r2SCAN+U predicts that lead nickel tungstate [Fm-3m] has a closest W–O contact distance of 1.92 Å, a closest Ni–O contact distance of 2.06 Å and a closest Pb–O contact distance of 2.81 Å.
r2SCAN predicts that CdZnO2 [Cm] has a closest Zn–O contact distance of 1.92 Å and a closest Cd–O contact distance of 2.19 Å.
r2SCAN+rVV10 gives Rb2LiSrCl5 [Cmc2_1] a closest Li–Cl contact distance of 2.27 Å, a closest Sr–Cl contact distance of 2.82 Å and a closest Rb–Cl contact distance of 3.19 Å.
r2SCAN predicts that Sr2CaV2O8 [R-3m] has a closest V–O contact distance of 1.67 Å, a closest Sr–O contact distance of 2.35 Å and a closest Ca–O contact distance of 2.52 Å.
r2SCAN predicts that Ni15Al4Ge [P4/mmm] has a closest Ni–Al contact distance of 2.49 Å, a closest Ni–Ge contact distance of 2.49 Å and a first-neighbor distance r(Ni–Ni) of 2.49 Å.
r2SCAN predicts that Ti2Ga3Al3 [Pmmm] has a closest Ga–Al contact distance of 2.74 Å, a closest Ti–Ga contact distance of 2.75 Å and a closest Ti–Al contact distance of 2.76 Å.
r2SCAN gives TiPtZn [P-3m1] a closest Ti–Pt contact distance of 2.57 Å and a first-neighbor distance r(Zn–Zn) of 2.70 Å.
r2SCAN gives Ca2Pt4Sn3 [Cmce] a closest Pt–Sn contact distance of 2.68 Å and a closest Ca–Pt contact distance of 3.00 Å.